compound; space group; case; functional; result
CrTeSe4; C2/m; at T = 600 K; r²SCAN+rVV10; "cubic-to-harmonic force ratio in percent at classical thermal displacements 25; 100 × τ_4ph⁻¹/τ_total⁻¹ for heat-carrying modes 10; percentage of κ_lat carried by phonon coherences 2"
SrIn2Se4; Cccm; -; r²SCAN+rVV10; "1D u_rms(Sr) at 298 K 0.125 Å; 1D u_rms(In) at 298 K 0.119 Å; 1D u_rms(Se) at 298 K 0.116 Å"
BaPd5; P6/mmm; -; r2SCAN; "high-frequency edge of the phonon DOS 243 cm-1; phonon band center 119 cm-1; Debye temperature θD from the average phonon frequency 228 K; largest phonon band gap 0 cm-1; energy of zero-point lattice vibrations 22.1 meV per atom; gravimetric heat capacity at constant volume (298 K) 0.216 J/(g K)"
Ba2Lu2O5; Ima2; -; r2SCAN; "E_hull 36 meV per atom; cohesive energy 6.36 eV/atom; calculated density 7.31 g/cm^3"